DFT results

## Zn_Al near the a-Al2O3/a-InGaZn4O7 interface, interface 2, depth 0.1 Å into a-Al2O3, 4 oxygen neighbors
HSE06 hybrid DFT results
remark: one site in one model; shallow levels aren't counted
equilibrium charge state for E_F = E_VBM of a-InGaZn4O7: 0.00 e
stable charge q with the Fermi energy at the amorphous InGaZn4O7 conduction-band edge: -1 e

## amorphous SiC:H dielectric whose H atomic fraction is 42% (represented by Si40C44H60), reaction Si-H + CH3OH → Si-OCH3 + H2 of one molecule with one Si-H bond, single representative site, d(Si–H) = 1.48 Å, attacked Si coordination: 1 H + 3 C, leaving H coordination: 1 Si
r²SCAN on r²SCAN+rVV10 geometries results
remark: the same calculation in r2SCAN+rVV10 missed its lab check on reaction energies; the glass is a bond-switching model
overall reaction energy from the separated molecule and glass to the reacted glass and gaseous by-product (negative if exothermic): 0.36 eV

## SiO2 (amorphous, OH coverage 4.1 nm⁻²), reaction O-H* + O-B(OEt)2* → (O)2B(OEt)* + EtOH (later ligand exchange; following O-H* + B(OEt)3 → O-B(OEt)2* + EtOH; the grafted B is bonded to one O of the surface), computational cell spanning 1.45 nm^2
HSE06-D3(BJ)//r²SCAN+rVV10 with a ωB97M-V cluster correction results
remark: r2SCAN+rVV10 missed its lab check on barriers; one patch of a glass that a learned potential made
activation energy: 1.10 eV
back-reaction barrier from the surface-bound products: 0.46 eV
overall kinetic barrier (largest E_later − E_earlier over all pairs of states, counting desorption): 1.10 eV

## interstitial C near the SiO2 interfaces with the +c and −c polar faces of 4H-SiC (interface model 3), interface 2 of a-SiO2 with the carbon face, (000-1), of 4H-SiC, depth 0.6 Å in the SiO2, 1 C + 1 O bonds in the +2 charge state, 1 C + 1 H + 1 O + 1 Si bonds in the -2 charge state
TASK results
remark: one site in one model; shallow levels aren't counted; includes a wider rearrangement of the stack
stable charge state q at E_F = E_V (4H-SiC): 2 e
equilibrium charge state at E_F = E_C in 4H-SiC: 0.00 e

## gaseous Rh(NMe2)2, name: bis(dimethylamido)rhodium
B2GP-PLYP-D3(BJ)//ωB97X-D3(BJ) results
remark: not checked against measurements; a ground state's spin is unsure; this method's vertical and adiabatic electronic energies are in an impossible order, so at least one is poor
electron affinity E(optimized neutral) − E(optimized anion): 0.86 eV

## silicon (100)-(2×1) surface, dimer dangling bonds each saturated by one H, reaction Si-H* + Ni(acac)2 → Si-Ni(acac)* + Hacac (ligand exchange on a hydrogen-ended surface), 1.18 nm² simulation cell
r²SCAN+rVV10 results
remark: not checked against measurements; a structure isn't fully relaxed; crowded by its periodic images
transition-state energy relative to the adsorbed state: 1.14 eV
apparent activation energy (TS relative to the separated reactants): 0.46 eV
reverse barrier height with respect to the products in their adsorbed state: 0.46 eV

## AlN, technetium-on-aluminum substitution, charge -1, spin 5/2, about C3v symmetry, nucleus: Al with 4 N at 1.85 to 1.90 Å, 3.07 Å from the atom with the most spin, mean of 3 alike
HSE06 hybrid DFT results
remark: the isotropic part lacks core polarization
²⁷Al Fermi contact coupling A_iso: 2.38 MHz
b(²⁷Al) = (A_∥ − A_iso)/2: 0.45 MHz

## A-La2O3, copper-on-lanthanum substitution, charge -1, spin 1/2, about Cs symmetry, nucleus: La with 7 O at 2.33 to 2.95 Å, 4.01 Å from the atom with the most spin
HSE06 hybrid DFT results
remark: hardly checked against measurements for such a metal; the isotropic part lacks core polarization
eigenvalue of the ¹³⁹La hyperfine interaction tensor with the smallest absolute value: 3.58 MHz
¹³⁹La A-tensor principal component (intermediate in magnitude): 3.77 MHz
principal ¹³⁹La hyperfine coupling of largest magnitude: 9.02 MHz